Computed values

tetragonal MgTl₂CdF₆ [P4/mmm, No. 123] | GAM | heat of formation -2.5 eV per atom
orthorhombic LaPdZn [Pnma, No. 62], under uniaxial strain of -2% in the [001] direction | HSE12s | calculated energy gap 0.0 eV
Ag2NiAl4 [R-3m] | PET-OMat-S (machine-learned potential) | single-crystal elastic constant C11 132.2 GPa | single-crystal elastic constant C12 103.6 GPa | single-crystal elastic constant C13 70.21 GPa | single-crystal elastic constant C33 160.1 GPa | single-crystal elastic constant C44 15.46 GPa
monoclinic Ge₂H₄O₂SSe [Pc, No. 7] | GGA-PBEsol | average electron effective mass 0.68 m₀
rhombohedral CoSnO₃ [R3̄, No. 148], -3% strain along the [0001] axis, no transverse cell relaxation | BEEF-vdW | magnetic moment per atom 0.6 μB per atom
cubic HfNi₄Li [F4̄3m, No. 216] | SevenNet-l3i5 (machine-learned potential) | volume per atom 13 A^3/atom
rhombohedral Ru₃Ir₂Co₂ [R3̄m, No. 166] | MACE-MPA-0 (machine-learned potential) | single-crystal elastic constant C44 135.7 GPa | polycrystalline Poisson's ratio ν (Hill average) 0.260 | longitudinal sound velocity vl (polycrystalline) 5.928 km/s | polycrystalline shear wave velocity 3.377 km/s | elastic-constant Debye temperature TD 470.8 K
rhombohedral NbNi₄ [R3̄m, No. 166] | PET-OMat-S (machine-learned potential) | volume per atom 13 A^3/atom
tetragonal Sr₂OTe [P4/nmm, No. 129], under 2 GPa | HSE06 | absorption edge at α = 10 μm⁻¹ 3.898 eV | R at 589 nm 15.20 % | 589 nm refractive index 2.278 | k (589 nm) 0.000 | 193 nm refractive index 2.489 | k (193 nm) 1.529
orthorhombic Mn₂Li₃Au₃ [Pmmm, No. 47] | HSE06 (remark: not the ground state) | magnetic moment per atom 1.2 μB per atom
CuAlS2 [Fdd2] | HSE06 | 50th-percentile optical transition energy 7.892 eV
VMnCoPt [Pmmm] | PBEsol+DMFT | largest persistent d-electron local moment in the paramagnet 1.537 μ_B | max. d-shell μ_inst 2.489 μ_B | m*/m_band 2.712
Ba2LaTaO6 [R-3], +0.75% uniaxial strain along [1-100] | AM05 (remark: doubtful) | average electron effective mass 0.75 m₀
BeZnSe2 [Cm], -0.8% uniaxial strain along [010] | PET-OMat-S (machine-learned potential) | volume per atom 20 A^3/atom
rhombohedral MgMn₄S₃Se₂ [R3m, No. 160], with the lattice vectors of MgCd₄S₃Se₂ | r²SCAN | mean NN distance 2.546 angstrom | mean Mn-site bond distance (CN = 4) 2.578 angstrom
rhombohedral ScRh₄In₃ [R3̄m, No. 166], +6.75% shear deformation between [11̄00] and [0001] | HSEsol | strain energy 17.80 meV/atom | shearing stress (τ) 5.356 GPa
monoclinic KCN₅O₂ [Cc, No. 9] | r²SCAN | calculated energy gap 3.1 eV
monoclinic Ta₅Ag₃ [C2/m, No. 12] | GGA-PBEsol | volume per atom 17 A^3/atom
monoclinic Mn₂Au₄Pd₃ [C2/m, No. 12] | PET-OMat-S (machine-learned potential) (remark: not the ground state) | volume per atom 16 A^3/atom
hexagonal VRuGa [P6₃/mmc, No. 194] | GGA-PBEsol | volume per atom 13 A^3/atom
orthorhombic SnPb₂STe₂ [Imm2, No. 44] | vdW-DF2 (remark: doubtful: it includes the strain energy of another functional's geometry) | heat of formation -0.4 eV per atom
tetragonal CeCoSb₂ [P4/nmm, No. 129], (110) in-plane biaxial strain of +1.6% | r²SCAN | magnetic moment per atom 0.4 μB per atom
Ag7Pb [Fm-3m] | r²SCAN | bulk modulus K 87 GPa
tetragonal Si₅C₃ [P4̄m2, No. 115], under 3 GPa | TPSS (remark: doubtful) | near-Fermi-level density of states (DOS, window half-width ≈ 0.2 eV) 0.235 states/eV per atom
CsRbOsCl4Br2 [I-4m2] | r²SCAN | maximum atom-resolved spin moment 1.321 μ_B
tetragonal MgSc₂Ge₂ [P4/mbm, No. 127], +1.5% shear deformation between [001] and [110] | r²SCAN | near-Fermi-level density of states (DOS, window half-width ≈ 0.2 eV) 0.282 states/eV per atom | strain energy 1.082 meV/atom | shearing stress (τ) 1.201 GPa
orthorhombic MgGa₂Te₄ [Ama2, No. 40] | HSE06 | calculated energy gap 1.0 eV
orthorhombic Li₈AgAuBr₆ [Immm, No. 71] | HSE06 | calculated energy gap 1.2 eV
tetragonal CSe₂ [P4₂/mnm, No. 136] | HSE06+D3 (remark: doubtful: it relaxed to a cell whose proportions differ from the given one's by over 8%) | volume per atom 36 A^3/atom
Cu2SnS3 [Immm] | r²SCAN | density 5.607 g cm⁻³ | mean NN distance 2.509 angstrom | a-axis length 3.610 angstrom | unit-cell edge length b 5.225 angstrom | lattice parameter c 10.74 angstrom | mean Cu-site bond distance (CN = 6) 2.538 angstrom; vs lab value: Cu2SnS3 (ZnS type, F-43m): density = 4.74 g/cm³ (X-ray)
hexagonal V₂CrB₆ [P6/mmm, No. 191] | GGA-PBEsol | near-Fermi-level density of states (DOS, window half-width ≈ 0.2 eV) 0.468 states/eV per atom | spin polarization near the Fermi level 9.01 % | maximum atom-resolved spin moment 0.973 μ_B | magnetocrystalline anisotropy energy (MAE, easy axis positive) -0.003 meV/atom | magnetocrystalline anisotropy energy density (positive for an easy axis) -0.070 MJ/m³ | orbital magnetic moment μL of the most magnetic species -0.007 μ_B
cubic ZrRuFeGe [F4̄3m, No. 216] | optPBE-vdW | Voigt–Reuss–Hill shear modulus 84.00 GPa | isotropic Young's modulus in the Voigt–Reuss–Hill (VRH) scheme 219.7 GPa | single-crystal elastic constant C11 316.8 GPa | single-crystal elastic constant C12 127.1 GPa | single-crystal elastic constant C44 77.45 GPa | polycrystalline Poisson's ratio ν (Hill average) 0.308